ordered W0.5Mo0.5 (Cmmm)
functional: r²SCAN
vt (polycrystal): 3.109 km/s
θD from elastic constants: 411.3 K

Be2AsN3 (Cmc21)
functional: GGA-PBEsol
vt (polycrystal): 5.950 km/s
θD from elastic constants: 953.0 K

MgZn2AsClI2 (Pm)
functional: PET-OMAD-S+D3(BJ) (machine-learned potential)
vt (polycrystal): 1.658 km/s
θD from elastic constants: 182.9 K

Cu2MnGeSe4 (I-42m)
functional: GGA-PBEsol
vt (polycrystal): 2.009 km/s
θD from elastic constants: 241.4 K

Ta4Nb2Mo3W3 (I4/mmm)
functional: PET-OMat-S (machine-learned potential)
vt (polycrystal): 2.072 km/s
θD from elastic constants: 270.8 K

Au2CdZn3AlGaS8 (P1)
functional: GGA-PBEsol
vt (polycrystal): 2.175 km/s
θD from elastic constants: 265.8 K

CsCuSe (Cmcm)
functional: HSE
vt (polycrystal): 1.216 km/s
θD from elastic constants: 120.7 K

FrAu2CuSe2 (C2/m)
functional: GGA-PBEsol
vt (polycrystal): 0.968 km/s
θD from elastic constants: 102.8 K